At the ωB97M-V//ωB97X-D3(BJ) level, the gas-phase proton-transfer reaction ScBr₃ + HCl → ScBr₂Cl + HBr (remark: this method missed its lab check on transition metals' reaction enthalpies) shows a 298 K reaction enthalpy of -0.3 kJ/mol, a free enthalpy of reaction Δ_rG at 100 °C and 1 bar of -4.7 kJ/mol, a free enthalpy of reaction Δ_rG at 200 °C and 1 bar of -6.0 kJ/mol, a free enthalpy of reaction Δ_rG at 300 °C and 1 bar of -7.4 kJ/mol and a free enthalpy of reaction Δ_rG at 400 °C and 1 bar of -8.7 kJ/mol.
According to ωB97M(2)//PBE0-D3(BJ), the gas-phase reaction CH3CH2CH2CH3 → CH3CH2CH2 + CH3 (remark: not checked against measurements) has a ΔH_298K of reaction of 379.8 kJ/mol.